We ran DFT (PBEsol) on a (001) slab of CaCoGa$_4$ intermetallic [Pmma, no. 51] (13.5-Å-thick slab) and found that its surface energy per unit area is 1.0 J/m2.
When an ordered MgIn$_{0.75}$Ga$_{0.25}$(110) slab [P4/mmm, no. 123] (9.1-Å-thick slab) is calculated with HSE12 (remark: doubtful: it includes the strain energy of another functional's geometry), the surface energy per unit area is 0.7 J/m2.
We ran TM on a GaGe$_2$Bi(110) slab [I-42d, no. 122] (6.4-Å-thick slab) (remark: doubtful: it includes the strain energy of another functional's geometry) and found that its surface energy per unit area is 0.6 J/m2.
When the (10-10) surface of NaN3 [R-3m] (8.4 Å film) is calculated with hybrid DFT (HSE06), the surface energy per unit area is 0.4 J/m2.